First-principles data

| Crystal | System | Method | Remark | Result |
|---|---|---|---|---|
| zinc-blende GeSi | Fe_Si, ordered model, charge -2, 4 unpaired electrons | PBEsol | its small supercell probably lowers the symmetry; sensitive to a small gap between the defect's levels | minimum principal value of the onsite force-constant tensor Φ_ii of the iron atom 10.0 eV/Å²; intermediate principal on-site spring constant k_mid of iron 11.0 eV/Å²; on-site force constant of Fe along the stiffest direction 11.8 eV/Å² |
| Al1 Sb1 | Fe_Al, neutral, 5 unpaired electrons | r2SCAN | - | onsite force constant Φ_ii of the iron atom along any direction 7.2 eV/Å² |